Formula; Space group; Case; Theory; Remark; Result
Al vacancy on Al/Y-terminated D019 Al3Y(10-10); -; unreconstructed surface, lowest-energy termination; RPBE + transition-state theory with r2SCAN vibrations; "the same calculation in r2SCAN missed its lab check on pure metals' adatoms; a lower path may exist; an unusually large prefactor, for which the harmonic approximation is untested"; "log10 of the defect diffusivity perpendicular to [001] in cm²/s at 300 °C -20.6; log10 of the surface-layer thickness–diffusivity product for mass transport (δD, cm^3 s^-1), 100 °C, across [001], at exact stoichiometry -53.7; log10 of the surface-layer thickness–diffusivity product for mass transport (δD, cm^3 s^-1), 300 °C, across [001], at exact stoichiometry -37.2; log10 of the surface-layer thickness–diffusivity product for mass transport (δD, cm^3 s^-1), 400 °C, across [001], at exact stoichiometry -32.6"
wurtzite-phase Al0.67Sc0.33N (0001) layer between two grounded Ti-terminated TiN (111) contacts; -; 8 cation planes thick, ordered alloy with zigzag chains of the rarer cation, rock-salt TiN strained to fit the film, abrupt single-domain model, with 1 N added for each outermost cation at its top interface, polarized toward the top interface, at the interface that the polarization points toward; r2SCAN+rVV10; "not checked against measurements; the electrode is strained by up to 5.6%"; "surface density of contacts between the film's Sc and the electrode's Ti 10.9 per nm²; min. contact length (film Sc to electrode Ti) 3.20 angstrom; average Sc(film)–Ti(electrode) contact distance 3.45 angstrom"
gas-phase reaction C6H5NH2 + Si(NH2)(OSiH3)3 → NH3 + Si(OSiH3)3(NHC6H5); -; "second reactant: a molecular model of an amino group on oxide; surface modeled: silicon oxynitride"; ωB97X-D3(BJ); -; "ΔS of reaction at 1 bar and 298 K -45.3 J/(mol K); zero-point energy correction to the reaction enthalpy -2.1 kJ/mol"
elementary step CH3CHNHCH3* → CH3CNHCH3* + H* at the Ni/Si-terminated (111) surface of NiSi; -; -; rev-vdW-DF2; the barrier may be too low, as DFT didn't follow the whole path; "length of the breaking C-H bond in the transition state 1.74 angstrom; absolute value of the transition-state imaginary frequency, frozen slab 372 cm^-1; net atomic Bader charges summed over the adsorbate in the transition state -0.68 e; ZPE correction to E_a,fwd -0.20 eV"
β-Si3N4(0001) with 6.0 NH2 and 6.0 NH per nm²; -; "band of the Si-C stretch of CH3 bonded to Si (mixed with the skeletal bend at Si bonded to C and three N; the higher in wavenumber of 2 such; one mode per cell) at the reacting site after the step N-H* + SiMe2(NMe2)2 → N-SiMe(NMe2)2* + CH4, 1.5 nm² cell"; GGA-PBEsol; "not checked against measurements; the product may have lower forms; rough, from few k-points"; IR band intensity per simulation cell (sum over both field directions parallel to the surface) 180 km/mol
the gas-phase dissociative electron attachment e⁻ + SnClI3 → SnI3⁻ + Cl; -; -; ωB97M-V//ωB97X-D3(BJ); not checked against measurements; thermodynamic energy threshold E_thr at 0 K -0.50 eV
Ru; No. 194; step along [-12-10] on the (10-10) surface, single-height step modelled by the stepped (20-21) surface without reconstruction, terraces 8.5 Å across ending in two closely spaced planes, edge termination most favoured by PBEsol, whose most undercoordinated atom is 8-coordinate Ru, for the 10-coordinate Ru atom counting neighbours out to 3.15 Å; GGA-PBEsol; -; "z − z_bulk (z along the outward normal of the vicinal surface) -0.02 angstrom; average bond length change relative to bulk -0.5 %; centroid of the occupied d-projected DOS with respect to E_F -2.98 eV"
the reaction BI* + H* → HI* + B* on Mo(321); -; -; rev-vdW-DF2; "this method missed its lab check; only an estimate, as no saddle converged; the top lies below the separated reactants or products"; activation energy relative to the separately adsorbed reactants 0.41 eV